| Formula | Space group | System | Functional | Average outward displacement of the defect's nearest neighbors [Å] | Largest host-atom relaxation distance [Å] |
|---|---|---|---|---|---|
| intermetallic Ti2TaRuAl4 | Pmm2 | neutral vacancy on the Al sublattice (site 1 of 4), supercell of 32 atoms | r2SCAN meta-GGA | -0.034 | 0.172 |
| intermetallic Sc4RuCu2Ga | R-3m | neutral vacancy on the Ga sublattice, supercell of 32 atoms | r2SCAN meta-GGA | -0.006 | 0.086 |
| intermetallic ScPdNiGa | F-43m | neutral Sc on the Pd site, supercell of 32 atoms | r2SCAN meta-GGA | 0.089 | 0.099 |
| intermetallic La2Pd2In | P4/mbm | neutral Pd on the In site, supercell of 30 atoms | r2SCAN meta-GGA | 0.095 | 0.185 |
| intermetallic La3YGa4 | P4/mmm | neutral Ga on the La site (8-fold site), supercell of 32 atoms | r2SCAN meta-GGA | -0.332 | 0.332 |
| scandium zirconium silicide ScZrSi | P-62m | neutral vacancy on the Zr sublattice, supercell of 27 atoms | r2SCAN meta-GGA | 0.006 | 0.275 |
| W2CrS4Se2 | P3m1 | neutral Se on the W site (site 2 of 2), supercell of 36 atoms | r²SCAN+rVV10 | 0.075 | 0.126 |
| La3Rh2 | R-3 | neutral Rh vacancy, 30-atom cell | r2SCAN meta-GGA | 0.058 | 0.214 |